Computed values

YSb3Se6 in Pmn21
functional: r2SCAN with the gap of HSE06, with independent particles
highest principal refractive index at 1310 nm: 3.65